Computed values

Formula  System  Theory  Remark  Core-level O 1s binding energy (from the vacuum level of the adsorbate-free surface, calibrated to one measured line) [eV]  Core-level O 1s binding-energy shift (relative to the substrate's own line) [eV]  Initial-state part of the O 1s shift (relative to the substrate's own line) [eV]  Final-state (screening) part of the O 1s shift (relative to the substrate's own line) [eV]
α-cristobalite SiO₂ (101) with a trimethylsiloxy grafting density of 2.4 nm⁻² and a surface OH density of 2.4 nm⁻²  O atom (in a molecule with no bond to the surface; bonded to H and C; accepting an H bond from O, donating an H bond to O) of intact adsorbed EtOH, areal coverage of 0.61 per square nanometer  r²SCAN ΔSCF on r²SCAN+rVV10 geometries  its lab check passed, but had no case like this; one of several forms of this termination  537.55  0.28  0.07  0.21